Computed values

Within HSE06@PBE, Na2TaNbO6 in Pm is found to have a computed minimum direct energy gap of 4.261 eV.